Computed values

When an O atom (bonded to 2 Ga and 1 Zn at 1.83 to 1.97 Å) in a-InGaZnO4 (low density, 5.24 g/cc) (no defects, quench #2) is calculated with LAK on r2SCAN geometries (remark: such values missed their lab check; a learned potential made the glass), the ¹⁷O quadrupolar coupling constant C_Q is 5.30 MHz.